DFT results

1. a free-standing (10-10) film of 6 cation layers cut from wurtzite (P63mc) ZnO, 2×1 cell, with 1 × (3 O replaced by 2 N) on each face per 34 Å² cell: r²SCAN+rVV10 (remark: not checked against measurements) average bond length of 4-fold coordinated surface N 1.89 Å, avg. Bader charge of surface N (CN = 4) -1.44 e, average bond length of 3-fold coordinated surface O 1.89 Å, avg. Bader charge of surface O (CN = 3) -1.21 e
2. polar o-HfO2 (110) (bulk Pmn2_1, free-standing slab, 5 cation layers), Miller indices referred to a 3.4 × 5.1 × 3.8 Å cell, NH substituted for O, 2 per 47 Å² surface cell on each side: r²SCAN+rVV10 (remark: not checked against measurements) average bond length of 4-fold coordinated surface N 2.10 Å, avg. Bader charge of surface N (CN = 4) -1.67 e, mean surface M–(μ_2-NH2) distance 2.37 Å, mean Bader charge of surface μ_2-NH2 -0.67 e, average bond length of 2-fold coordinated surface O 2.04 Å, avg. Bader charge of surface O (CN = 2) -1.31 e
3. substrate-free film of 7 cation layers cut parallel to (0001) from a wurtzite-type AlN crystal (P63mc), uncovered surfaces: r²SCAN+rVV10 (remark: not checked against measurements; it may have no barrier to the lower form; only metastable) average bond length d_avg of N coordinated to 4 metal atoms at the surface with positive polarization charge 1.89 Å, mean Bader charge of 4-coordinate nitrogen at the positively polarised face -2.55 e
4. substrate-free film of 6 cation layers cut parallel to (0001) from a wurtzite-type GaN crystal (P63mc), NH2⁻/H⁺ adsorbed on the positive/negative polar surface, 3 of each per 2×2 supercell of area 35 Å²: r²SCAN+rVV10 (remark: not checked against measurements) average bond length d_avg of N coordinated to 4 metal atoms at the surface with positive polarization charge 1.96 Å, mean Bader charge of 4-coordinate nitrogen at the positively polarised face -1.61 e, d_avg(NH2–cation) for 1-coordinate NH2 at the positive polar surface 1.91 Å, mean net charge from Bader analysis of NH2 with 1 cation neighbour on the polarisation's positive face -0.58 e, mean metal–NH2 distance for NH2 bonded to 2 metal atoms at the positive polar face 2.07 Å, mean atoms-in-molecules (AIM) charge of NH2 shared by 2 cations on the positively poled face -0.50 e
5. slab model of the tetragonal ZrO2 (110) surface (P42/nmc, free-standing, 6 cation layers), planes indexed in a 3.6 Å × 3.6 Å × 5.2 Å cell, 3 O → 2 N exchanges at a coverage of 1 per 26 Å² cell on each face: r²SCAN+rVV10 (remark: not checked against measurements; it may have no barrier to the lower form; only metastable) mean bond length of N bound to 4 cations (inside the film) 2.06 Å, mean Bader charge of N bound to 4 cations (inside the film) -1.59 e
6. substrate-free Hf0.5Zr0.5O2 film 6 cation layers thick, cut parallel to the (010) plane of the monoclinic P21/c crystal, Hf and Zr on alternate atomic planes, top and bottom surfaces each with 2 O exchanged for 2 NH per 27 Å² cell: r²SCAN+rVV10 (remark: not checked against measurements) average bond length of 4-fold coordinated surface N 2.17 Å, avg. Bader charge of surface N (CN = 4) -1.71 e, mean surface M–(μ_2-NH2) distance 2.29 Å, mean Bader charge of surface μ_2-NH2 -0.65 e, average bond length of 2-fold coordinated surface O 2.00 Å, avg. Bader charge of surface O (CN = 2) -1.28 e